DFT results

Calculations on Ge<sub>2</sub>NBr (Pmn2<sub>1</sub>, #31) with DFT-PBE yield a m<sub>e</sub>* of 0.30 m_e.

With DFT-PBE, we obtain for KScPb<sub>2</sub>O<sub>6</sub> (Amm2, #38) (on the lattice of KScTi2O6) a m<sub>e</sub>* of 0.23 m_e.

Calculations on a sheet of BiSbI6 (-2% uniaxial strain along a shortest lattice vector) with DFT-PBE yield a m<sub>e</sub>* of 0.49 m_e.

Calculations on cesium lead triiodide (Pm-3m, #221) with PBE+D3 yield a m<sub>e</sub>* of 0.15 m_e.

With GLLB-SC, we obtain for titania (P6<sub>2</sub>22, #180) a m<sub>e</sub>* of 1.43 m_e. Experimentally, TiO2 (anatase, I41/amd) has an electron mass of 1 m_e (single crystal).

Calculations on anatase hafnia (I4<sub>1</sub>/amd, #141) (-1% biaxial strain in the (001) plane) with vdW-DF yield a m<sub>e</sub>* of 0.65 m_e.

Calculations on SnSi<sub>2</sub>O<sub>6</sub> (C2, #5) (on the lattice of GeSi2O6) with rVV10 yield a m<sub>e</sub>* of 0.50 m_e.

With PBE+D3(BJ), we obtain for ZrHf<sub>2</sub>S<sub>4</sub>Se<sub>2</sub> (P3m1, #156) (+0.5% biaxial strain in the (0001) plane) a m<sub>e</sub>* of 0.54 m_e.

With PBE+D3(BJ), we obtain for SnSSe (C2/m, #12) (+1% uniaxial strain along [010], other dimensions held) a m<sub>e</sub>* of 0.34 m_e.

With PBEsol+D3, we obtain for orthorhombic magnesium silicon nitride (Pna2<sub>1</sub>, #33) (+1.6% biaxial strain in the (001) plane) a m<sub>e</sub>* of 0.33 m_e.

Calculations on GeHf<sub>2</sub>O<sub>6</sub> (C222, #21) (-1% biaxial strain in the (100) plane) with DFT-r2SCAN yield a m<sub>e</sub>* of 0.63 m_e.

Calculations on Ba3Ti2ZrO9 (Cmmm) (-2.4% biaxial strain in the (001) plane) with revTPSS yield a m<sub>e</sub>* of 0.61 m_e.